First-principles data

MgHgGe2P4(114) surface [I-4, no. 82] by DFT (r2SCAN) -> γ_surf 0.81 J/m^2